gaseous Sc(SH), name: (sulfanyl)scandium by ωB97M-V//ωB97X-D3(BJ) (remark: not checked against measurements; a ground state's spin is unsure; spin-contaminated) => IP_vert 6.32 eV, adiabatic ionisation potential (AIP) 6.33 eV, EA (vertical) 0.90 eV, adiabatic electron affinity EA_ad 1.01 eV
gaseous hfac, name: the neutral radical of the hexafluoroacetylacetonato ligand by binary-encounter-Bethe (BEB) theory on Hartree-Fock orbitals with an ωB97M-V threshold (remark: not checked against measurements) => electron-impact ionization rate constant (Maxwellian EEDF, Te = 2 eV) 5.4e-17 m³/s, electron-impact ionization rate constant (Maxwellian EEDF, Te = 3 eV) 6.6e-16 m³/s, electron-impact ionization rate constant (Maxwellian EEDF, Te = 5 eV) 6.7e-15 m³/s, electron-impact ionization rate constant (Maxwellian EEDF, Te = 10 eV) 5.4e-14 m³/s
SiC in P6₃mc, one Hf atom replacing one Si atom at the (5,3)-type triple Shockley SF on (0001), 4H polytype, Zhdanov numbers counted towards the Si face, charge 0 by r2SCAN (VASP) => Bader charge of Hf at the site nearest the fault plane 2.0 e, minimum Hf–C separation for the site nearest the fault plane 2.087 Å, Hf off-site displacement (site nearest the fault plane) 0.01 Å, QTAIM charge of Hf at a site remote from the fault 2.0 e, minimum Hf–C distance far from the fault plane 2.092 Å, off-center displacement of Hf far from the fault 0.06 Å
the reaction Al(CH3)Cl2* → AlCl2* + CH3* on Mo(321) by harmonic transition-state theory on r2SCAN+rVV10//rev-vdW-DF2 (remark: the same calculation in rev-vdW-DF2 missed its lab check on barriers) => log10(kf/s⁻¹) at 200 °C 9.1, log10(kf/s⁻¹) at 300 °C 9.8, log10(kf/s⁻¹) at 400 °C 10.3, log10 of the site-normalized backward rate constant in s⁻¹ at unit coverages, 300 °C 4.2, log10 of the reaction probability per gas-surface collision at 300 °C 0.0